DFT results

| compound | space group | case | theory | computed Eg [eV] | measured |
|---|---|---|---|---|---|
| TiNbGa2As2 | P4mm, #99 | fixed TiNbSi2As2 cell | hybrid DFT (HSE06) | 0.00 | - |
| rock-salt BaO | Fm-3m | +1% biaxial strain in the (110) plane | DD-r2SCANH | 4.18 | unstrained BaO (Fm-3m): band gap 3.8 eV |